- β-gallia, nitrogen–zinc defect pair (NO–ZnGa), charge +2, spin 1, on the Ga site with 4 O at a mean 1.84 Å and the O site with 3 Ga at a mean 1.91 Å, about C1 symmetry, nucleus: O with 3 Ga at 1.85 to 1.94 Å, 2.68 Å from the atom with the most spin: r2SCAN on HSE06 geometries (remark: the ground state is unsure; in a test radical the isotropic part was over 25% off the all-electron value) Fermi contact hyperfine coupling a_iso of ¹⁷O -5.00 MHz, anisotropic ¹⁷O hyperfine coupling constant b (A∥ = a + 2b) -2.82 MHz